{"compound": "P4Re3V", "space_group": "#25", "method": "PET-OMat-S (machine-learned potential)", "heat of formation [eV per atom]": -0.39}
{"compound": "InGaAlSb3", "space_group": "Cm", "method": "SevenNet-0 (machine-learned potential)", "heat of formation [eV per atom]": -0.15}
{"compound": "MoN2Ti", "space_group": "#123", "method": "PBE", "heat of formation [eV per atom]": -0.89}
{"compound": "ordered CuFeP0.5As0.5", "space_group": "#99", "method": "PET-OMat-S (machine-learned potential)", "heat of formation [eV per atom]": 0.02}
{"compound": "CSiTaV", "space_group": "#160", "method": "vdW-DF", "remark": "doubtful: it includes the strain energy of another functional's geometry", "heat of formation [eV per atom]": -0.36}
{"compound": "AsGe2SbTe5", "space_group": "#156", "method": "rev-vdW-DF2", "heat of formation [eV per atom]": -0.08}
{"compound": "BiCa6Cl6P", "space_group": "#123", "method": "PET-OMAD-S (machine-learned potential)", "heat of formation [eV per atom]": -1.93}
{"compound": "SnPbSi2O8", "space_group": "Pmmm", "method": "PBEsol", "heat of formation [eV per atom]": -1.89}